pair of neutral V and La atoms in vacuum, most stable electronic state found within the spin-unrestricted approach; scalar-relativistic CCSD(T) (remark: less sure, as one determinant describes the pair poorly; unlike r2SCAN's); net unpaired electron count at an internuclear distance of 1.8 Å 2
pair of neutral Ne and Xe atoms in vacuum, most stable electronic state found within the spin-unrestricted approach; scalar-relativistic LDA (remark: unlike r2SCAN's); net unpaired electron count at an internuclear distance of 0.2 Å 0.00